First-principles data

Task: estimate the HSE06 result for Nb3C2 in P4/mbm.
Answer: formation energy -0.30 eV/atom

Task: estimate the r2SCAN result for InGa3As2Sb2 in Amm2, #38 (pressure: 4 GPa).
Answer: lattice constant a 4.173 Å, lattice constant b 8.318 Å, lattice constant c 11.81 Å, density 5.811 g/cm³, mean distance to the nearest neighbour 2.503 Å and shortest distance from Ga to its first shell of neighbours 2.439 Å